Within r2SCAN with HSE06 band edges, Sm on Bi's site in Bi2MgO4 [C2/m] (remark: 4f levels left out) is found to have a transition level above valence band (+1/0) of 0.56 eV and a transition level below conduction band (+1/0) of 2.67 eV.
Within r2SCAN with HSE06 band edges, the point defect H_{i} in strontium beryllium nitride SrBe2N2 [I4/mcm] is found to have a transition level above valence band (+1/-1) of 2.21 eV and a transition level below conduction band (+1/-1) of 0.85 eV.
Ge on Si's site next to O on N's site in beta-Si3N4 [P63/m] was studied in HSE06 (remark: the host may rearrange around Ge_Si–O_N(-3); some electrons of Ge_Si–O_N(-3) may be the host's own), where its transition level above valence band (-1/-3) equals 5.64 eV and its transition level below conduction band (-1/-3) equals 0.14 eV.
Within HSE06, O vacancy in Y2OS2 [P21/c] (remark: further charges may be stable) is found to have a transition level above valence band (+2/+1) of 1.81 eV, a transition level below conduction band (+2/+1) of 1.77 eV, a transition level above valence band (+1/0) of 2.60 eV and a transition level below conduction band (+1/0) of 0.98 eV.
Within r2SCAN with HSE06 band edges, Mo on V's site in brannerite-type ZnV2O6 [C2/m] (remark: further charges may be stable) is found to have a transition level above valence band (+1/0) of 3.19 eV and a transition level below conduction band (+1/0) of 0.63 eV.
The point defect Li_{Al} in wurtzite aluminium nitride was studied in PBE0, where its transition level above valence band (+1/0) equals 0.85 eV, its transition level above valence band (0/-1) equals 1.47 eV and its transition level above valence band (-1/-2) equals 2.18 eV.
Interstitial Ta in beta-Li3TaO4 [C2/c] was studied in r2SCAN with HSE06 band edges, where its transition level above valence band (+5/+3) equals 3.71 eV, its transition level below conduction band (+5/+3) equals 2.50 eV, its transition level above valence band (+3/+2) equals 4.25 eV, its transition level below conduction band (+3/+2) equals 1.96 eV, its transition level above valence band (+2/+1) equals 4.34 eV and its transition level below conduction band (+2/+1) equals 1.87 eV.
Within r2SCAN with HSE06 band edges, La on Ca's site in CaAgSb [Pnma] (remark: further charges may be stable) is found to have a transition level above valence band (+1/0) of 0.40 eV and a transition level below conduction band (+1/0) of 0.02 eV.